Simulation summary

1. amorphous Si24.6La10.5O64.9: r²SCAN+rVV10 (remark: a learned potential made the glass) density 3.737 g/cm³, Young's modulus 71.482 GPa, mean coordination of the cations 4.903, mean bond length 2.009 Å, formation energy -3.227 eV/atom
2. amorphous Al59Sc27Ti9Si5 oxide: a learned potential density 3.223 g/cm³, number density 84.704 atoms/nm³, mean coordination of the cations 4.919
3. amorphous WAlTi (atomic ratio W:Al:Ti = 62:21:17): r²SCAN (remark: a learned potential made the glass) density 13.140 g/cm³, mean coordination 12.657, mean bond length 2.851 Å, formation energy 0.173 eV/atom
4. amorphous Si62Al33La5 oxide: a learned potential density 2.574 g/cm³, number density 70.038 atoms/nm³, mean coordination of the cations 4.206
5. amorphous Si20.9Ca9.9Ge5.9O63.4: r²SCAN+rVV10 (remark: a learned potential made the glass) density 2.871 g/cm³, Young's modulus 63.997 GPa, mean coordination of the cations 4.644, mean bond length 1.930 Å, formation energy -2.857 eV/atom
6. amorphous GeSiSe (atomic ratio Ge:Si:Se = 50:14:36): r²SCAN+rVV10 (remark: a learned potential made the glass) density 4.52 g/cm³
7. amorphous Al19.8Hf11.7Zr5.1O63.4: r²SCAN+rVV10 (remark: a learned potential made the glass) density 5.87 g/cm³
8. amorphous Si26.2Mg10.7O63.1: r²SCAN+rVV10 (remark: a learned potential made the glass) density 2.52 g/cm³